DFT results

| formula | symmetry | method | mean distance from the K site to its 9 nearest neighbours [Å] |
|---|---|---|---|
| Au1 Cu1 K2 Se2 | C2/m | r²SCAN | 3.506 |
| H2 K1 N1 | P2₁/m | r²SCAN | 2.826 |